1. Ga8 Sr3 (Immm): r2SCAN meta-GGA ω$_p$ 3.69 eV, v$_F$,rms 6.29 ×10⁵ m/s, ρ·λ 24.9 ×10⁻¹⁶ Ω m², lowest plasma frequency ω$_p$ 1.90 eV, Drude plasma energy (maximum over directions) 4.36 eV, ρ$_{0λ}$ along the best axis 18.5 ×10⁻¹⁶ Ω m²
2. Cl2 Hg1 I2 In4 (C2/m): r²SCAN+rVV10 valence-band separation E$_{v1}$ − E$_{v2}$ 1.27 eV
3. Ca1 Hf2 Pd9 (P4/mmm): r2SCAN meta-GGA bulk modulus K 154 GPa
4. CuAuGa2Te4 (I-42m): r²SCAN+rVV10 mean atomic volume 28.2 Å³/atom